Calculated properties

According to r2SCAN+rVV10, the band of the symmetric Si-C stretch of CH3 bonded to Si (one mode per cell) at the reacting site after the step O-H* + SiMe3(NMe2) → O-SiMe3* + HNMe2 on hydroxylated wurtzite ZnO(0001), with 5.6 bridging OH per nm² (1.1 nm² cell) (remark: the slab has an unscreened polarization field; the product may have lower forms) has a mean bond distance of the stretching bonds of 1.879 Å and a Cartesian force constant of the bonded pair projected onto the bond axis of 13.9 eV/Å².

According to LAK on r2SCAN geometries, an O atom (bonded to 3 In; 2.86 Å from the defect) at an O vacancy (charge +2; the missing O was bonded to 3 In; nearest metals In at 2.3 Å, In at 2.4 Å, In at 2.7 Å, Ga at 3.0 Å and Zn at 3.1 Å) in amorphous In-Ga-Zn oxide (In:Ga:Zn = 4:2:3) (remark: such values missed their lab check; a learned potential made the glass; includes a lasting rearrangement of the glass) has an oxygen-17 quadrupolar coupling C_Q of 4.97 MHz.

According to CCSD(T)//ωB97X-D3(BJ), the gas-phase dissociative electron attachment e⁻ + OsS3 → OsS2⁻ + S (remark: not checked against measurements; some of this molecule's thresholds have a large triples correction; includes a large, rough spin-orbit shift) has a thermochemical reaction threshold ΔE(0 K) of 1.99 eV.

According to r²SCAN, a pair of substitutional titanium atoms on the Al sublattice of CuAl2 (space group I4/mcm) (θ phase, 96-atom host supercell, pair separation 3.37 Å, lattice-site separation 3.19 Å, 4 common host neighbors) has a distance of titanium from its nominal lattice position (lowest of 2 distinct values) of 0.10 Å and a largest of the 2 distinct Ti off-site displacements of 0.25 Å.

At the B2GP-PLYP-D3(BJ)//ωB97X-D3(BJ) level, dissociative electron ionisation of an isolated MoCl2Br3 molecule giving neutral MoClBr3, Cl⁺ and 2 outgoing electrons (remark: not checked against measurements) shows a thermochemical reaction threshold ΔE(0 K) of 14.93 eV.

At the r²SCAN level, an O atom (bonded to 1 In and 3 Zn; 3.46 Å from the defect) at interstitial H (charge +1; as a hydroxyl; nearest metals Zn at 2.5 Å, Zn at 2.6 Å, In at 2.6 Å, In at 2.6 Å and Zn at 2.8 Å) in amorphous In-Zn oxide (In:Zn = 1:2) (remark: such values missed their lab check; a learned potential made the glass) shows an oxygen-17 quadrupolar coupling C_Q of 1.83 MHz and a quadrupolar asymmetry parameter ηQ of 0.73.

According to HSE06 on r2SCAN geometries, an O atom (bonded to 4 Zn; 2.68 Å from the defect) at an O vacancy (charge 0; the missing O was bonded to 2 In and 1 Zn; nearest metals In at 2.1 Å, In at 2.2 Å, Zn at 2.5 Å, Zn at 2.8 Å and Zn at 3.6 Å) in low-density amorphous structure of InGaZnO4 at 4.75 grams per cubic centimetre (remark: such values missed their lab check; a learned potential made the glass; the sign means little, as η is near 1) has an oxygen-17 quadrupolar coupling C_Q of 2.32 MHz.

According to HISS + transition-state theory with a kT/h prefactor, an O dangling bond on a single Si near the SiO2/Si(001) interface (model 2) (3.4 Å into the amorphous SiO2 from interface 2, total charge 0, reaction: O-H → bare O + H in a nearby bond) (remark: one path at one site in one model; an end point may not be fully relaxed; not checked against measurements) has a log10(k_forward [s⁻¹]), ZPE included, at 125 °C of -34.4 and a log10(k_forward [s⁻¹]), ZPE included, at 400 °C of -14.8.

According to PBEsol, an isolated Al adatom on Cu(100) (remark: the same calculation in r2SCAN+rVV10 missed its lab check on barriers) has an adatom migration barrier for hopping in the most favourable direction of 0.551 eV and an Ea (exchange mechanism, adatom with surface atom) of 0.772 eV.

At the optB88-vdW//rev-vdW-DF2 level, SiH4 adsorbed on Ni-terminated δ-Ni2Si(100) (axes b < a < c) precovered with 1.9 (EtCp) per nm² (1.57 nm² cell) (remark: the same calculation in rev-vdW-DF2 missed its lab check on clean surfaces; it may split as it lands; the clean surface's cell may differ in width) shows an adsorption energy difference from the bare surface (positive if weaker) of 0.24 eV.

According to PBE0-D3(BJ)//ωB97X-D3(BJ), dissociative electron ionisation of an isolated CCl3O molecule giving neutral COCl2, Cl⁺ and 2 outgoing electrons (parent molecule: trichloromethoxy radical) (remark: not checked against measurements) has a thermochemical reaction threshold ΔE(0 K) of 12.47 eV.

According to LC-ωPBE-D3(BJ)/SMD//B3LYP-D4 with no outer waters, the aqueous conversion of [Ge(H2SiO4)(OH)4]²⁻ (trigonal bipyramidal, singlet, ligand bound by 1 O, protonated at O ×2) to [Ge(H3SiO4)(OH)5]²⁻ (octahedral, singlet, ligand bound by 1 O, protonated at O ×3) (balanced by liquid water; ligand, in any protonation state: silicate) (remark: not checked against measurements) has a standard-state Gibbs free energy change (25 °C) of 9.4 kJ/mol.

According to transition-state theory on rev-vdW-DF2//r2SCAN+rVV10, the reaction N-H* + SiPh(OMe)3 → N-SiPh(OMe)2* + MeOH (SiPh(OMe)3 = trimethoxy(phenyl)silane) on a-Si3N4 surface bearing 4.3 NH2 groups and 4.3 NH groups per nm² (at a gas pressure of 10 Pa, in a 1.16 nm² simulation cell) (remark: this method missed its lab check on sticking probabilities; its edge-sharing tetrahedra may be unusually reactive; one patch of a glass that a learned potential made; the slab has a lower form) has a log10 of the rate constant of the reverse reaction in s⁻¹ at 250 °C of 4.2 and a lg of the reactive collision probability at the surface at 250 °C of -11.4.

According to PBE0-D3(BJ), the gas-phase reaction Ta(OEt)5 + H2O → Ta(OH)(OEt)4 + EtOH has an imaginary frequency of the transition state (absolute value) of 825 1/cm, a dTS(O-H), breaking bond of 1.198 Å, a dTS(Ta-O), breaking bond of 2.174 Å, a RTS(O-H) for bond formation of 1.215 Å and a RTS(Ta-O) for bond formation of 2.213 Å.

At the binary-encounter-Bethe (BEB) theory on Hartree-Fock orbitals with an ωB97M-V threshold level, gaseous MgF (name: magnesium monofluoride) (remark: not checked against measurements) shows a total electron-impact ionization cross section at 8 eV of 0.0469 Å², a total electron-impact ionization cross section at 10 eV of 0.544 Å², a total electron-impact ionization cross section at 12 eV of 0.961 Å², a total electron-impact ionization cross section at 15 eV of 1.43 Å², a total electron-impact ionization cross section at 20 eV of 2.26 Å² and a total electron-impact ionization cross section at 30 eV of 3.19 Å².

According to HSE06 on r2SCAN+rVV10 geometries, the non-polar Pbcn phase of Hf0.5Zr0.5O2 with 3.12% of the cations replaced by La and 3.12% by Ta (zero stress, one Hf15Zr15LaTaO64 special quasirandom structure (SQS)) (remark: not checked against measurements) has a calculated Eg (counting any defect levels) of 5.81 eV.

According to r²SCAN, wurtzite AlN with Mg on 16.7% of the cation sites and Ti on 16.7% of the cation sites ((0001) film at -3% biaxial strain, one quasi-random Al32Mg8Ti8N48 cell) (remark: not checked against measurements) has a unit-cell edge length a of 3.094 Å and a c-axis lattice constant of 5.139 Å.

At the B2GP-PLYP-D3(BJ)//ωB97X-D3(BJ) level, gaseous W(CO)(NO)⁺ (triplet, cation of: carbonyl(nitrosyl)tungsten) (remark: the singlet is spin-contaminated, so the true gap is probably about twice this; a ground state's spin is unsure) shows a singlet–triplet electronic energy gap (ES − ET) of -0.35 eV.

At the RPBE-D3//r2SCAN+rVV10 level, AlMe2F adsorbed on α-cristobalite SiO2(101) with 4.9 single silanols per nm² (coverage 0.61 per nm², intact) (remark: the same calculation in r2SCAN+rVV10 missed its lab check; counts from the monomer, though the vapour can be largely dimers) shows an Ead (negative values indicate attraction to the surface) of -1.22 eV.

According to rev-vdW-DF2, adsorbed MoCl5 + adsorbed Si → adsorbed MoCl4 + adsorbed SiCl on Si-terminated Mo5Si3(110) (remark: this method puts whole depositions too far uphill; a bond is so stretched that an adsorbate may be little more than its pieces) has a reaction energy relative to isolated adsorbed species, without coadsorbate interactions of -0.99 eV.

At the r²SCAN level, a C dangling bond (backed by three Si) with added OH near the interface of SiO2 on the polar faces of 4H-SiC (4H-SiC(000-1) C-face/SiO2, interface no. 2, 1.0 Å on the semiconductor side) (remark: one site in one model; the site was built around H, so may be tight; a lower structure may be missing; not checked against measurements) shows a passivation reaction energy (negative if exothermic) exchanging atoms with O2 molecules and H2 molecules (Fermi level at mid-gap of 4H-SiC) of -2.56 eV and a passivation reaction energy (negative if exothermic) from H2O, releasing 1/2 H2 (Fermi level at mid-gap of 4H-SiC) of -0.08 eV.

At the r²SCAN level, Hf6NiSb2 (space group P-62m) (r2SCAN structure) shows a Sharvin conductance per unit area through the (0001) plane of 0.761 ×10¹⁵ S/m², a Sharvin conductance per unit area through the (10-10) plane of 0.146 ×10¹⁵ S/m², a Sharvin conductance per unit area through the (11-20) plane of 0.145 ×10¹⁵ S/m² and a Sharvin conductance per unit area through the (10-11) plane of 0.672 ×10¹⁵ S/m².

At the optB88-vdW//rev-vdW-DF2 level, CCHCH2CCCHC adsorbed on Ir(111) (remark: the same calculation in rev-vdW-DF2 missed its lab check) shows an E_f (vs. CH4(g), H2(g)) of 7.23 eV.

At the rev-vdW-DF2//r2SCAN+rVV10 level, the reaction Ni(OH)* + Cl* → Ni vacancy + NiCl(OH)(g) at a top Ni atom (originally bonded to 5 Cl) on NiCl2 surface with (10-14) orientation (1.44 nm² supercell) (remark: not checked against measurements) shows an etch product desorption energy of 3.00 eV.

According to B3LYP-D4/C-PCM, the sixth intermediate in the aqueous cleavage of the Si-N bond of Si(NH2)2F-NHSiH3 (a cluster model of silicon nitride) by water (helped by H2SO4) (3 further explicit waters, etchant at 1 mol/L, its parts already together, associative path; at this point: adduct) has a silicon–nitrogen separation along the bond to the leaving group of 1.914 Å, a Si–O bond distance (new bond) of 1.618 Å and a bond angle between the newly attached and departing groups of 96 deg.

According to transition-state theory on r2SCAN+rVV10, one HCl molecule in hydrogenated amorphous silicon carbonitride (a-SiCN:H, 39 at.% H, Si36N22C28H54 cell) (remark: not checked against measurements; the glass is a bond-switching model; for the intact gas, which may also react with the glass; uncertain by an order of magnitude or more; a real film may be far more permeable; in some cells what the saddle joins is unconfirmed, or the top is approximate, as no saddle converged, or the gas reacts beyond the saddle, or one of the path's saddles is unconfirmed, so the barrier may be too low) has a decadic logarithm of the gas permeability coefficient in mol/(m s Pa), low-concentration limit, 200 °C, median of 5 model cells of -22.6 and a decadic logarithm of the gas permeability coefficient in mol/(m s Pa), low-concentration limit, 400 °C, median of 5 model cells of -20.2.

According to ωB97M-V/SMD//B3LYP-D4 with no outer waters, the aqueous conversion of [Y(C6H4O2)(H2O)7]⁺ (capped square antiprismatic, singlet, ligand bound by 2 phenolic O) to [Y(C6H4O2)(H2O)5]⁺ (pentagonal bipyramidal, singlet, ligand bound by 2 phenolic O) (balanced by liquid water; ligand, in any protonation state: catecholate) (remark: not checked against measurements) has a standard-state Gibbs free energy change (25 °C) of -13.4 kJ/mol.

At the HSE06 level, a vacancy–O defect pair (V_Si–O_i) in 4H-SiC (4H polytype, charge +1, spin 1/2, on the hexagonal site of Si, about Cs symmetry, nucleus: C with 3 Si at 1.84 Å, with the most spin) (remark: a lower, rearranged state exists) shows a principal ¹³C hyperfine coupling constant of smallest magnitude of 32.0 MHz, a principal ¹³C hyperfine coupling constant of intermediate magnitude of 32.1 MHz, a largest-magnitude principal component of the carbon-13 HFC tensor of 221 MHz and a part of the ¹³C hyperfine constant a_iso due to core-electron spin polarization of -72.4 MHz.

According to PBE0-D3(BJ)/SMD//B3LYP-D4, the aqueous oxidation of the Si-H bond of Si-H on the dimer of a nine-atom cage cut from Si(100) and capped with H (a cluster model of silicon) by peracetic acid (3 additional explicit water molecules, 1 M etchant, single-step oxidation) (remark: this method missed its lab check; B3LYP-D4 and ωB97M-V disagree, so the saddle may be misplaced) has a ΔG‡ at 25 °C (maximum rise in G from the reactants or any prior minimum) of 107.1 kJ/mol and a decadic logarithm of the Eyring–Polanyi rate per bond in s⁻¹ at 25 °C with etchant at 1 mol dm⁻³ of -6.0.

At the DD-r2SCAN level, a H–H defect pair (H_i–H_i) in wurtzite GaN (global-minimum configuration found for each charge state) (remark: the pair may not be bound; not checked against measurements) shows a relaxation volume in charge state +2 with the Fermi level at the valence band maximum of 11.9 Å^3, a V_rel (q = +2, EF = CBM) of 24.0 Å^3, a dΔE_f/dε for (001) in-plane biaxial strain (positive in tension), q = +2, εF = 0 at the VBM of -254 meV/%, a lowest slope of formation energy vs. tensile strain among defect orientations, uniaxial stress along [100], charge +2, Fermi level at the valence band maximum of -102 meV/% and a max. dE_f/dε over orientations (uniaxial stress ∥ [100], tensile ε > 0, q = +2, EF = E_VBM) of -77 meV/%.

At the HSE06 on r2SCAN geometries level, an In atom (bonded to 6 O; to 5 O without the defect; 2.60 Å from the defect) at interstitial H (charge -1; as a hydroxyl; nearest metals In at 2.5 Å, In at 2.6 Å, In at 2.8 Å, In at 2.8 Å and Zn at 3.4 Å) in amorphous In-Ga-Zn-O (In:Ga:Zn = 10:1:1) (remark: such values missed their lab check, which had only other elements; a learned potential made the glass; it may ionize in a larger cell; metals trap two of the electrons, and in HSE06 such forms are almost never as stable as charge +1) shows a QCC C_Q for In-115 of -357 MHz.

At the rev-vdW-DF2 level, the reaction Rh(CH2CHCHCH2)(Cp)* → Rh(CH2CHCCH2)(Cp)* + H* on Rh(111) (remark: this method puts whole depositions too far uphill) shows a reaction energy relative to isolated adsorbed species, without coadsorbate interactions of -0.63 eV.